## Ru(C6H6)(tmm) adsorbed on Ru(0001) precovered with 12.6 O per nm², 1.59 nm² cell, tmm: trimethylenemethane
rev-vdW-DF2 results
remark: includes a transfer of charge that depends on the cell, and is probably overstated
maximum Ru-C bond length within the adsorbate: 2.30 angstrom
largest C-C bond length inside the adsorbate: 1.44 angstrom